DFT results

compound	space group	method	m_h* along c [m₀]	m_h* normal to the bc plane [m₀]
francium aluminum sulfide (FrAlS2)	C2/c, #15	r2SCAN+rVV10	1.2	2.2